Simulation summary

According to rev-vdW-DF2, the band of the antisymmetric stretch of H bonded to two Si (one mode per cell) at the reacting site after the step SiH2CH3* → SiH* + CH4(g) (at two bonded surface atoms (Si-SiH2CH3 and Si-H)) on Si(110) slab with H atoms on the remaining surface sites (cell area 1.3 nm²) (remark: the product may have lower forms) has a harmonic wavenumber of 1525 cm-1.
At the r²SCAN+rVV10 level, the band of the scissor of NH2 bonded to Si (4 modes per cell) at the reacting site before the step N-H* + SiMe3(NMe2) → N-SiMe2(NMe2)* + CH4 on (0001) surface of β-Si₃N₄ bearing 6.0 NH₂ and 6.0 NH per square nanometer (cell area 1.5 nm²) (remark: such values missed their lab check in r2SCAN+rVV10) shows a harmonic wavenumber (intensity-weighted mean) of 1529 cm-1 and a harmonic wavenumber with D in place of H of 1144 cm-1.
At the DFT (r2SCAN) level, interstitial F next to interstitial H in InGaZnO4 (P2/m) (Ga and Zn ordered in rows, charge 0, C1 symmetry, local vibrational mode: the highest of 6, mainly a stretch of O-H) shows a harmonic wavenumber of 3629 cm-1, a harmonic wavenumber (84-site cell, one k-point) of 3618 cm-1, a harmonic wavenumber (D in place of the defect's H) of 2642 cm-1 and a harmonic wavenumber (¹⁸O in place of ¹⁶O at an O 0.97 Å from the defect's H) of 3618 cm-1.
At the RPBE at r²SCAN's lattice level, the Ca-C pair (Ca_Al–C_Al) in alpha-Al₂O₃ (R3̄c) (charge 0, C1 symmetry, local vibrational mode: the 3rd highest of 3, mostly of atoms other than the defect's C) (remark: its lab check passed, but had no case like this) shows a harmonic wavenumber of 1053 cm-1.